First-principles data

vdW-DF-C09 run on BaAg2Ga (R-3m) finished: cell volume per atom = 25.3 Å^3/atom